DFT results

Compound	Case	Method	Remark	Energy change of reaction from isolated reactants to adsorbed products [eV]
amorphous HfO₂ surface with an OH density of 6.7 nm⁻²	reaction O-H* + Hf(MeCp)2Me(OMe) → O-Hf(MeCp)2Me* + MeOH (Hf(MeCp)2Me(OMe) = methoxo(methyl)bis(methylcyclopentadienyl)hafnium) at a full inhibitor layer of ethanol (bound by EtOH + OH* → C2H5O* + H2O; 5.9 per nm²), 1.19 nm² supercell	optB88-vdW//r2SCAN+rVV10	not checked against measurements; a surface atom is drawn up, over an unknown barrier; one patch of a glass that a learned potential made	0.96
amorphous SiO2 with 4.1 Si-CH3 per nm²	reaction RuCp2 → Ru(C5H5)* + C5H5* (opening one of the surface's Si-O bonds; RuCp2 = bis(cyclopentadienyl)ruthenium), 1.45 nm² cell	r2SCAN+rVV10	not checked against measurements; may include the release of crowding strain; one patch of a glass that a learned potential made; the slab may have a lower form	3.82